Calculated properties

With r2SCAN (VASP), we obtain for C-site O at the (111) ISF in C in No. 227 (defect charge of 0) a magnetic moment of O at the site nearest the fault plane of 0.17 Bohr magnetons.